Computed values

At the DFT-PBEsol level, Pb2Sn4ZnHgSe8 (C2/m) (remark: doubtful: the cell and its end members may not have kept one structure) shows an alloy formation enthalpy from the P2/m parent compounds PbSn₂HgSe₄ and PbSn₂ZnSe₄ of 2.127 meV/atom.